Simulation summary

wurtzite ZnO in P63mc, no. 186, ruthenium at the zinc position (RuZn), μ_tot(q = +1) = 5 μB, μ_tot(q = 0) = 4 μB by HSE (remark: such values missed their lab check) => PL FWHM (0 K, hole capture, initial charge 0) 0.43 eV
Sn at the Σ13 (431)[-111] symmetric tilt grain boundary in bcc Mo, substituting for Mo, 0.99 solute atoms per nm² by r2SCAN + Landauer transport (remark: this method missed its lab check on pure metals' clean boundaries; may not be converged) => impurity-induced excess boundary resistance (resistance × area) 0.020 fΩ m², specific resistance 0.830 fΩ m², average electron reflection coefficient 49.6 %, G/A (Landauer) 0.5974 ×10¹⁵ S/m²
C in Fd-3m, Ru on C's site, charge +1, spin 1/2, about D2d symmetry, nucleus: C with 4 C at 1.54 to 1.56 Å, 2.96 Å from the atom with the most spin, mean of 8 alike by DD-PBE0 on HSE06 geometries => carbon-13 contact hyperfine coupling -1.20 MHz, ¹³C anisotropic hyperfine parameter b (A∥ = a + 2b) 0.64 MHz, N↑ − N↓ in the atom's Voronoi cell -0.001 electrons
Cu(hfac)(cod) adsorbed on Al-terminated θ-CuAl2(001) precovered with 21.9 Cu per nm², 1.83 nm² cell, cod: 1,5-cyclooctadiene, hfac: hexafluoroacetylacetonate by rev-vdW-DF2 (remark: this method missed its lab check on clean surfaces; the surface itself rearranges; the layer rearranges into a lower form than its reference; an adsorbed state may be short-lived; it may split as it lands; a bond is so stretched that an adsorbate may be little more than its pieces; the layer is metastable; the clean surface was searched harder than the layer) => adsorption energy difference from the bare surface (positive if weaker) 1.04 eV